1. Rb4HClBr2 (space group P2/m): DFT (r2SCAN) softest optical mode frequency at q = 0 (negative if unstable) 35.31 cm⁻¹
2. HfReB2 (space group Amm2): WC theoretical bandgap energy 0.00 eV
3. barium hexafluorostannate (space group R-3m), uniaxial [11-20] strain of +2%, laterally clamped: DFT (r2SCAN) total (electronic + ionic) dielectric constant 9.2
4. Al2In2ScZr3 (space group I4mm): WC electronic density of states near the Fermi level (within about 0.4 eV) 0.763 states/eV per atom